When Mo$_2$ScBi$_3$O$_{12}$ (space group C2/c) is calculated with HSE06, the computed least direct gap is 3.91 eV, the computed band gap with spin-orbit coupling is 3.71 eV and the computed least direct gap with spin-orbit coupling is 3.74 eV.
When YbTlS$_2$ (space group R-3m) is calculated with HSE06, the computed least direct gap is 1.40 eV.
When CuMgSe$_2$O$_6$ (space group C2/m) is calculated with r2SCAN, the computed least direct gap is 1.82 eV.
When TcNaF$_6$ (space group R-3) is calculated with HSE06, the computed least direct gap is 2.11 eV.
We ran HSE06 on trigonal Rb<sub>3</sub>LiZn<sub>2</sub>F<sub>8</sub> (space group P-3m1) and found that its computed least direct gap is 7.24 eV and its computed band gap with spin-orbit coupling is 7.23 eV.
We ran HSE06 on K2ReO3 (space group P63/mcm) and found that its computed least direct gap is 3.39 eV, its computed band gap with spin-orbit coupling is 3.09 eV and its computed least direct gap with spin-orbit coupling is 3.10 eV.
Measurements on Rb4PbP2Se8 (orthorhombic) find a band gap of 2.22 eV. We ran HSE06 on Rb4PbP2Se8 (space group Ibam) and found that its computed least direct gap is 2.70 eV, its computed band gap with spin-orbit coupling is 2.31 eV and its computed least direct gap with spin-orbit coupling is 2.36 eV.
When MgZn(SO4)2 (space group P21/c) is calculated with HSE06, the computed least direct gap is 6.95 eV and the computed band gap with spin-orbit coupling is 6.88 eV.